Calculated properties

According to DFT-PBEsol, Np3Te4 [I-43d, no. 220] has a largest spin moment on one atom of 3.900 μB.